half-Heusler TiPdSn by r²SCAN => aa component of the lattice thermal conductivity tensor at room temperature (BTE with r2SCAN force constants) 14.55 W m⁻¹ K⁻¹, κ_L along b at room temperature (r2SCAN, phonon BTE) 14.55 W m⁻¹ K⁻¹, κ_ph ∥ c (300 K, BTE, r2SCAN) 14.55 W m⁻¹ K⁻¹, phonon MFP at 50% of cumulative κ_L at room temperature from the Boltzmann transport equation with r2SCAN 95.0 nm, direction-averaged phonon thermal conductivity of the isotopically pure crystal at room temperature from the Boltzmann transport equation with r2SCAN 15.20 W m⁻¹ K⁻¹, 4-phonon to total scattering rate ratio for heat-carrying modes (phonon BTE, r2SCAN, 300 K) 4.7 %
Cu2MgSiS4 in Pmn2_1, #31 by r2SCAN+rVV10 => aa component of the lattice thermal conductivity tensor at room temperature (BTE with r2SCAN force constants) 5.55 W m⁻¹ K⁻¹, κ_L along b at room temperature (r2SCAN, phonon BTE) 4.22 W m⁻¹ K⁻¹, κ_ph ∥ c (300 K, BTE, r2SCAN) 5.15 W m⁻¹ K⁻¹, phonon MFP at 50% of cumulative κ_L at room temperature from the Boltzmann transport equation with r2SCAN 137.3 nm, direction-averaged phonon thermal conductivity of the isotopically pure crystal at room temperature from the Boltzmann transport equation with r2SCAN 5.01 W m⁻¹ K⁻¹, 4-phonon to total scattering rate ratio for heat-carrying modes (phonon BTE, r2SCAN, 300 K) 11.5 %
CaAs in P-62m by r2SCAN+rVV10 => aa component of the lattice thermal conductivity tensor at room temperature (BTE with r2SCAN force constants) 5.70 W m⁻¹ K⁻¹, κ_L along b at room temperature (r2SCAN, phonon BTE) 5.70 W m⁻¹ K⁻¹, κ_ph ∥ c (300 K, BTE, r2SCAN) 5.42 W m⁻¹ K⁻¹, phonon MFP at 50% of cumulative κ_L at room temperature from the Boltzmann transport equation with r2SCAN 41.4 nm, direction-averaged phonon thermal conductivity of the isotopically pure crystal at room temperature from the Boltzmann transport equation with r2SCAN 5.64 W m⁻¹ K⁻¹, 4-phonon to total scattering rate ratio for heat-carrying modes (phonon BTE, r2SCAN, 300 K) 5.2 %
Mg2Al2Se4S in P-3m1, #164 by r2SCAN+rVV10 => aa component of the lattice thermal conductivity tensor at room temperature (BTE with r2SCAN force constants) 7.73 W m⁻¹ K⁻¹, κ_L along b at room temperature (r2SCAN, phonon BTE) 7.73 W m⁻¹ K⁻¹, κ_ph ∥ c (300 K, BTE, r2SCAN) 0.92 W m⁻¹ K⁻¹, phonon MFP at 50% of cumulative κ_L at room temperature from the Boltzmann transport equation with r2SCAN 22.7 nm, direction-averaged phonon thermal conductivity of the isotopically pure crystal at room temperature from the Boltzmann transport equation with r2SCAN 5.65 W m⁻¹ K⁻¹, 4-phonon to total scattering rate ratio for heat-carrying modes (phonon BTE, r2SCAN, 300 K) 8.2 %
cadmium beryllium selenide (CdBe2Se3) in Fdd2, #43 by r2SCAN+rVV10 => aa component of the lattice thermal conductivity tensor at room temperature (BTE with r2SCAN force constants) 6.62 W m⁻¹ K⁻¹, κ_L along b at room temperature (r2SCAN, phonon BTE) 6.60 W m⁻¹ K⁻¹, κ_ph ∥ c (300 K, BTE, r2SCAN) 6.85 W m⁻¹ K⁻¹, phonon MFP at 50% of cumulative κ_L at room temperature from the Boltzmann transport equation with r2SCAN 214.6 nm, direction-averaged phonon thermal conductivity of the isotopically pure crystal at room temperature from the Boltzmann transport equation with r2SCAN 6.88 W m⁻¹ K⁻¹, 4-phonon to total scattering rate ratio for heat-carrying modes (phonon BTE, r2SCAN, 300 K) 9.6 %
copper tantalum niobium selenide (Cu6TaNbSe8) in F-43m, #216 by r²SCAN => aa component of the lattice thermal conductivity tensor at room temperature (BTE with r2SCAN force constants) 5.76 W m⁻¹ K⁻¹, κ_L along b at room temperature (r2SCAN, phonon BTE) 5.76 W m⁻¹ K⁻¹, κ_ph ∥ c (300 K, BTE, r2SCAN) 5.76 W m⁻¹ K⁻¹, phonon MFP at 50% of cumulative κ_L at room temperature from the Boltzmann transport equation with r2SCAN 149.1 nm, direction-averaged phonon thermal conductivity of the isotopically pure crystal at room temperature from the Boltzmann transport equation with r2SCAN 5.81 W m⁻¹ K⁻¹, 4-phonon to total scattering rate ratio for heat-carrying modes (phonon BTE, r2SCAN, 300 K) 9.4 %
cadmium beryllium telluride (Cd4BeTe5) in I-4, #82 by r²SCAN => aa component of the lattice thermal conductivity tensor at room temperature (BTE with r2SCAN force constants) 4.04 W m⁻¹ K⁻¹, κ_L along b at room temperature (r2SCAN, phonon BTE) 4.04 W m⁻¹ K⁻¹, κ_ph ∥ c (300 K, BTE, r2SCAN) 3.48 W m⁻¹ K⁻¹, phonon MFP at 50% of cumulative κ_L at room temperature from the Boltzmann transport equation with r2SCAN 159.0 nm, direction-averaged phonon thermal conductivity of the isotopically pure crystal at room temperature from the Boltzmann transport equation with r2SCAN 3.90 W m⁻¹ K⁻¹, 4-phonon to total scattering rate ratio for heat-carrying modes (phonon BTE, r2SCAN, 300 K) 17.1 %
In2TeSe2 in I4_1md, #109 by r2SCAN+rVV10 => aa component of the lattice thermal conductivity tensor at room temperature (BTE with r2SCAN force constants) 1.23 W m⁻¹ K⁻¹, κ_L along b at room temperature (r2SCAN, phonon BTE) 1.23 W m⁻¹ K⁻¹, κ_ph ∥ c (300 K, BTE, r2SCAN) 1.20 W m⁻¹ K⁻¹, phonon MFP at 50% of cumulative κ_L at room temperature from the Boltzmann transport equation with r2SCAN 43.2 nm, direction-averaged phonon thermal conductivity of the isotopically pure crystal at room temperature from the Boltzmann transport equation with r2SCAN 1.23 W m⁻¹ K⁻¹, 4-phonon to total scattering rate ratio for heat-carrying modes (phonon BTE, r2SCAN, 300 K) 23.7 %